1. amorphous SiO₂ surface with an OH density of 4.1 nm⁻², reaction [C2H3O2]* + TiCl4 → Cl* + [C2H3O2]TiCl3 at a full inhibitor layer of acetic acid (bound by AcOH + OH* → C2H3O2* + H2O; 3.4 per nm²), less one molecule per cell,, 1.45 nm² cell, gas at 10 Pa: transition-state theory on rev-vdW-DF2//r2SCAN+rVV10 (remark: not checked against measurements; an unconfirmed saddle; one patch of a glass that a learned potential made; the slab has a lower form; with estimated vibrations) log10 of the net rate per site in s⁻¹, ignoring competing reactions (150 °C) -8.4, log10 of the net rate per site in s⁻¹, ignoring competing reactions (250 °C) -6.8, log10 of the net rate per site in s⁻¹, ignoring competing reactions (350 °C) -5.7
2. clean (110) surface of tungsten, reaction Mo(PhEt)2 → C16H19Mo* + H* (by C-H scission; Mo(PhEt)2 = bis(ethylbenzene)molybdenum) at a full inhibitor layer of butanethiol (bound by BuSH → C4H9* + S* + ½ H2; 2.7 per nm²), less one molecule per cell,, 1.48 nm² cell, gas at 10 Pa: transition-state theory on r2SCAN+rVV10 (remark: not checked against measurements; a structure isn't fully relaxed; assumes that the H is carried off; with estimated vibrations) log10 of the net rate per site in s⁻¹, ignoring competing reactions (150 °C) 4.2, log10 of the net rate per site in s⁻¹, ignoring competing reactions (250 °C) 4.1, log10 of the net rate per site in s⁻¹, ignoring competing reactions (350 °C) 4.1
3. clean (111) surface of copper, reaction HfCp(NMe2)3 → C11H22HfN3* + H* (by C-H scission; HfCp(NMe2)3 = (cyclopentadienyl)tris(dimethylamido)hafnium) at a full inhibitor layer of trichloro(propyl)silane (bound by Si(nPr)Cl3 → SiC3H7Cl2* + Cl*; 2.0 per nm²), less one molecule per cell,, 1.48 nm² cell, gas at 10 Pa: transition-state theory on rev-vdW-DF2//r2SCAN+rVV10 (remark: not checked against measurements; an unconfirmed saddle; assumes that the H is carried off; the inhibitors move aside, over an unknown barrier; with estimated vibrations) log10 of the net rate per site in s⁻¹, ignoring competing reactions (150 °C) 4.1, log10 of the net rate per site in s⁻¹, ignoring competing reactions (250 °C) 3.7, log10 of the net rate per site in s⁻¹, ignoring competing reactions (350 °C) 2.8
4. amorphous Al₂O₃ surface with an OH density of 7.2 nm⁻², reaction O-H* + Mo(NtBu)2(NMe2)2 → O-Mo(NtBu)(NHtBu)(NMe2)2* (Mo(NtBu)2(NMe2)2 = bis(tert-butylimido)bis(dimethylamido)molybdenum), 2.22 nm² cell, gas at 10 Pa: transition-state theory on rev-vdW-DF2//r2SCAN+rVV10 (remark: this method missed its lab check on sticking probabilities; a lower path may exist; a proton moves first, over the path's highest saddle; includes a surface proton's move; one patch of a glass that a learned potential made; the product can fall back, so it assumes a further step that takes 1 s; the product is barely a minimum; the slab has a lower form) log10 of the net rate per site in s⁻¹, ignoring competing reactions (150 °C) -5.3, log10 of the net rate per site in s⁻¹, ignoring competing reactions (250 °C) -8.2, log10 of the net rate per site in s⁻¹, ignoring competing reactions (350 °C) -10.2, log10 of the net rate per site in s⁻¹, ignoring competing reactions (450 °C) -11.6
5. bare TiN(100), reaction [C5H7O2]* + Ru(tmm)(CO)3 → [C5H7O2]Ru(tmm)(CO)2* + CO (Ru(tmm)(CO)3 = tricarbonyl(trimethylenemethane)ruthenium) at a full inhibitor layer of acetylacetone (enol) (bound by Hacac → C5H7O2* + ½ H2; 3.4 per nm²), 1.78 nm² cell, gas at 10 Pa: transition-state theory on optB88-vdW//r2SCAN+rVV10 (remark: not checked against measurements; from a constrained structure, not a true saddle; its electronic state is in doubt; the final products' energy is unknown; with estimated vibrations) log10 of the net rate per site in s⁻¹, ignoring competing reactions (150 °C) -58.1, log10 of the net rate per site in s⁻¹, ignoring competing reactions (250 °C) -47.5, log10 of the net rate per site in s⁻¹, ignoring competing reactions (350 °C) -40.2
6. amorphous HfO₂ surface with an OH density of 6.7 nm⁻², reaction Hf(NMe2)4 → HfC8H24N4(H)* (in which the surface's O-H bond parts, with what it took from the surface in brackets; Hf(NMe2)4 = tetrakis(dimethylamido)hafnium) at a full inhibitor layer of methanethiol (bound by MeSH + OH* → CH3S* + H2O; 3.3 per nm²), 1.19 nm² cell, gas at 10 Pa: transition-state theory on r2SCAN+rVV10 (remark: not checked against measurements; from a constrained structure, not a true saddle; one patch of a glass that a learned potential made; the product can fall back, so it assumes a further step that takes 1 s; with estimated vibrations) log10 of the net rate per site in s⁻¹, ignoring competing reactions (150 °C) -1.9, log10 of the net rate per site in s⁻¹, ignoring competing reactions (250 °C) -5.5, log10 of the net rate per site in s⁻¹, ignoring competing reactions (350 °C) -8.0
7. clean (0001) surface of ruthenium, reaction [C2H5O]* + Hf(NMe2)4 → NMe2* + [C2H5O]Hf(NMe2)3 (Hf(NMe2)4 = tetrakis(dimethylamido)hafnium) at a full inhibitor layer of ethanol (bound by EtOH → C2H5O* + ½ H2; 5.7 per nm²), 1.57 nm² cell, gas at 10 Pa: transition-state theory on rev-vdW-DF2//r2SCAN+rVV10 (remark: not checked against measurements; from a constrained structure, not a true saddle; the separated products may be too high; the top may be a constrained point on the way into the layer; with estimated vibrations) log10 of the net rate per site in s⁻¹, ignoring competing reactions (150 °C) -22.5, log10 of the net rate per site in s⁻¹, ignoring competing reactions (250 °C) -19.4, log10 of the net rate per site in s⁻¹, ignoring competing reactions (350 °C) -17.3
8. a-Si₃N₄ surface bearing 4.3 NH₂ groups and 4.3 NH groups per nm², reaction [C5H7O2]* + WCl5 → Cl* + [C5H7O2]WCl4 at a full inhibitor layer of acetylacetone (enol) (bound by Hacac + NH2* → C5H7O2* + NH3; 3.4 per nm²), less one molecule per cell,, 1.16 nm² cell, gas at 10 Pa: transition-state theory on optB88-vdW//r2SCAN+rVV10 (remark: not checked against measurements; its edge-sharing tetrahedra may be unusually reactive; one patch of a glass that a learned potential made; the slab has a lower form; with estimated vibrations) log10 of the net rate per site in s⁻¹, ignoring competing reactions (250 °C) -20.7, log10 of the net rate per site in s⁻¹, ignoring competing reactions (400 °C) -14.1, log10 of the net rate per site in s⁻¹, ignoring competing reactions (550 °C) -11.8
9. bare Mo(110), reaction MoCl5 → MoCl4* + Cl* at a full inhibitor layer of pivalic acid (bound by tBuCOOH → C5H9O* + O* + ½ H2; 2.6 per nm²), less one molecule per cell,, 1.54 nm² cell, gas at 10 Pa: transition-state theory on rev-vdW-DF2//r2SCAN+rVV10 (remark: not checked against measurements; an upper limit; its electronic state is in doubt; with estimated vibrations) log10 of the net rate per site in s⁻¹, ignoring competing reactions (250 °C) 4.1, log10 of the net rate per site in s⁻¹, ignoring competing reactions (400 °C) 4.1, log10 of the net rate per site in s⁻¹, ignoring competing reactions (550 °C) 4.0
10. H-terminated Si(100)-(2×1), one H per surface dimer atom, reaction Si-H* + SiMe3(NMe2) → Si-SiMe3* + HNMe2 (SiMe3(NMe2) = (dimethylamino)trimethylsilane), 1.18 nm² cell, gas at 10 Pa: transition-state theory on ωB97M-V//r2SCAN+rVV10 (remark: r2SCAN+rVV10 missed its lab check on sticking probabilities) log10 of the net rate per site in s⁻¹, ignoring competing reactions (150 °C) -13.7, log10 of the net rate per site in s⁻¹, ignoring competing reactions (250 °C) -11.4, log10 of the net rate per site in s⁻¹, ignoring competing reactions (350 °C) -9.9, log10 of the net rate per site in s⁻¹, ignoring competing reactions (450 °C) -8.7
11. amorphous TiO₂ surface with an OH density of 4.1 nm⁻², reaction O-H* + TiCl4 → O-TiCl3* + HCl at a full inhibitor layer of acetic acid (bound by AcOH + OH* → C2H3O2* + H2O; 4.1 per nm²), less one molecule per cell,, 1.46 nm² cell, gas at 10 Pa: transition-state theory on ωB97M-V//r2SCAN+rVV10 (remark: not checked against measurements; one patch of a glass that a learned potential made; with estimated vibrations) log10 of the net rate per site in s⁻¹, ignoring competing reactions (150 °C) 4.0, log10 of the net rate per site in s⁻¹, ignoring competing reactions (250 °C) 3.3, log10 of the net rate per site in s⁻¹, ignoring competing reactions (350 °C) 2.7
12. clean TiC (100) facet, reaction BuSH → SBu* + H* (by S-H scission; BuSH = butanethiol), 1.21 nm² cell, gas at 10 Pa: transition-state theory on r2SCAN+rVV10 (remark: this method missed its lab check on sticking probabilities; the product can fall back, so it assumes a further step that takes 1 s) log10 of the net rate per site in s⁻¹, ignoring competing reactions (150 °C) 4.4, log10 of the net rate per site in s⁻¹, ignoring competing reactions (250 °C) 2.3, log10 of the net rate per site in s⁻¹, ignoring competing reactions (350 °C) -0.3, log10 of the net rate per site in s⁻¹, ignoring competing reactions (450 °C) -2.1
13. hydroxylated monoclinic ZrO2(-111), with 4.5 bridging OH per nm², reaction O-H* + Hf(NMe2)4 → O-Hf(NMe2)3* + HNMe2 (Hf(NMe2)4 = tetrakis(dimethylamido)hafnium) at a full inhibitor layer of trimethoxy(propyl)silane (bound by Si(nPr)(OMe)3 + H* → SiC5H13O2* + CH4O; 2.3 per nm²), less one molecule per cell,, 1.33 nm² cell, gas at 10 Pa: transition-state theory on r2SCAN+rVV10 (remark: not checked against measurements; with estimated vibrations) log10 of the net rate per site in s⁻¹, ignoring competing reactions (150 °C) 4.1, log10 of the net rate per site in s⁻¹, ignoring competing reactions (250 °C) 4.1, log10 of the net rate per site in s⁻¹, ignoring competing reactions (350 °C) 4.0
14. amorphous Ta₂O₅ surface with an OH density of 4.7 nm⁻², reaction O-[C5H13O2Si]* + Ru(EtCp)2 → O-Ru(EtCp)* + [C5H13O2Si]EtCp (Ru(EtCp)2 = bis(ethylcyclopentadienyl)ruthenium) at a full inhibitor layer of trimethoxy(propyl)silane (bound by Si(nPr)(OMe)3 + H* → SiC5H13O2* + CH4O; 1.6 per nm²), less one molecule per cell,, 1.27 nm² cell, gas at 10 Pa: transition-state theory on rev-vdW-DF2//r2SCAN+rVV10 (remark: not checked against measurements; from a constrained structure, not a true saddle; one patch of a glass that a learned potential made; the final products' energy is unknown; the slab has a lower form; with estimated vibrations) log10 of the net rate per site in s⁻¹, ignoring competing reactions (150 °C) -54.7, log10 of the net rate per site in s⁻¹, ignoring competing reactions (250 °C) -44.7, log10 of the net rate per site in s⁻¹, ignoring competing reactions (350 °C) -37.9
15. H-terminated 4H-SiC(0001) (one H per surface Si atom), reaction Si-H* + HfCl4 → Si-Cl* + HfHCl3, 0.98 nm² cell, gas at 10 Pa: transition-state theory on optB88-vdW//r2SCAN+rVV10 (remark: r2SCAN+rVV10 missed its lab check on sticking probabilities; on the hexagonally stacked one of this polytype's two terraces; other bonds change too) log10 of the net rate per site in s⁻¹, ignoring competing reactions (150 °C) -15.2, log10 of the net rate per site in s⁻¹, ignoring competing reactions (250 °C) -12.4, log10 of the net rate per site in s⁻¹, ignoring competing reactions (350 °C) -10.5, log10 of the net rate per site in s⁻¹, ignoring competing reactions (450 °C) -9.0